Computed values

Task: estimate the MACE-MPA-0 (machine-learned potential) result for Se substituting for O in ScOF (P41212) (1 in 16).
Answer: substitution energy 4.96 eV

Task: estimate the GGA-PBEsol result for Cd substituting for Al in YAlGeO5 (Pbam) (1 in 4).
Answer: substitution energy 8.00 eV

Task: estimate the SCAN result for the Bi_Ru defect in Al3Ru2 (I4/mmm) (1 out of 10) (remark: doubtful: it includes the strain energy of another functional's geometry).
Answer: substitution energy 5.08 eV

Task: estimate the vdW-DF2 result for the Au_Ag defect in Ag2K3F7 (Ccce) (1 out of 4) (remark: doubtful: it includes the strain energy of another functional's geometry).
Answer: substitution energy 1.10 eV

Q: What does r2SCAN+rVV10 give for rhenium substituting for tin in SnSr2O4 (P42/ncm) (1-in-4 replacement)?
A: The substitution energy is 1.33 eV.

Task: estimate the GGA-PBEsol result for the N_O defect in inverse perovskite Ba3SiO (1 out of 8).
Answer: substitution energy 4.15 eV

Task: estimate the r²SCAN result for the Cu_Pb defect in Cd3PbSSe3 (Pmm2) (1 out of 4).
Answer: substitution energy 0.61 eV

Task: estimate the GGA-PBEsol result for the Mn_Cr defect in Cr3Zr2Si (P63/mmc) (1 out of 18).
Answer: substitution energy -0.46 eV

Q: What does LDA give for the In_Sb defect (site 2 of 3) in GeSb3Se6 (P1) (1 out of 9) (remark: doubtful: it includes the strain energy of another functional's geometry)?
A: The substitution energy is -1.32 eV.

Q: What does GGA-PBEsol give for Ag substituting for Zn in SrZn2 (P6/mmm) (1 in 24)?
A: The substitution energy is -0.11 eV.

Q: What does GGA-PBEsol give for the Ta_W defect in WNa2O4 (I41/amd) (1 out of 4) (remark: doubtful: two programs disagree under PBEsol)?
A: The substitution energy is 1.06 eV.

Task: estimate the GGA-PBEsol result for the C_N defect (site 1 of 4) in AlSc7N8 (Pmmm) (1 out of 16).
Answer: substitution energy 4.01 eV

Task: estimate the GGA-PBEsol result for the Pb_Sn defect in cubic SnO2 (Pa-3) (1 out of 8).
Answer: substitution energy 2.54 eV

Task: estimate the r2SCAN+SOC result for the Na_Sr defect in Sn3GaAg4Sr2 (C222) (1 out of 6) (remark: doubtful: it includes the strain energy of another functional's geometry).
Answer: substitution energy 1.78 eV

Task: estimate the GGA-PBEsol result for the Ga_Sn defect (next to 2 Ag, 1 Au and 3 Pd) in Sn6AgAu2Pd3 (C2/m) (1 out of 18).
Answer: substitution energy 0.14 eV

Q: What does PET-OMAD-S+D3(BJ) (machine-learned potential) give for the I_Se defect (site 4 of 4) in Ga5In3Se4S4 (P3m1) (1 out of 12)?
A: The substitution energy is 0.67 eV.